Computed values

| Formula | Space group | Case | Method | Remark | Result |
|---|---|---|---|---|---|
| OsNaCsO4 | No. 82 | uniaxial strain ∥ [001]: +2% | r2SCAN | - | strain energy Es 0.377 meV per atom; uniaxial stress (tension positive) 0.301 GPa |
| CdAlBSnO6 | No. 146 | - | HSE06 | - | calculated lowest direct band-gap energy E_dir 3.833 eV |
| GeC | P-4m2 | - | MS2 | doubtful: it relaxed to a cell whose proportions differ from the given one's by over 8% | cell volume per atom 12.2 Å^3/atom |
| Co9AgCu2 | P-1 | -0.5% biaxial strain in the (001) plane | PBEsol | - | a 4.318 Å; b-axis length 6.608 Å; length of lattice vector c 9.728 Å; density 9.576 g/cm3; mean NN distance 2.428 Å; shortest Ag nearest-neighbour distance 2.530 Å |
| Al5Ir4Mn | No. 123 | - | SevenNet-0 (machine-learned potential) | - | cell volume per atom 13.6 Å^3/atom |
| NaCl-type scandium antimonide | - | - | MS1 | - | DOS near EF (about ±0.2 eV) 0.156 states/eV per atom; average Fermi velocity 7.164 10⁵ m/s |
| Mg4RbSb3 | No. 123 | uniaxial strain ∥ [001]: +0.5% | HSE06 | - | calculated lowest direct band-gap energy E_dir 1.659 eV; orientationally averaged effective hole mass (harmonic average) 0.540 m_0; strain energy Es 0.074 meV per atom; uniaxial stress (tension positive) 0.151 GPa |
| TiSe2 (titanium diselenide) | - | nanosheet | PBEsol | without LO-TO splitting | highest optical phonon frequency at Γ 309 cm⁻¹ |
| MgAu2 | No. 194 | - | SevenNet-l3i5 (machine-learned potential) | without LO-TO splitting | highest optical phonon frequency at Γ 226 cm⁻¹ |
| Pd5MnSi | No. 123 | - | PBEsol | - | ΔHf -0.45 eV atom⁻¹ |
| Al4NiRu3 | No. 65 | - | r2SCAN | - | DOS near EF (about ±0.2 eV) 0.484 states/eV per atom |
| Cd3SeTe2 | No. 164 | - | PET-OMat-S (machine-learned potential) | without LO-TO splitting | highest optical phonon frequency at Γ 125 cm⁻¹ |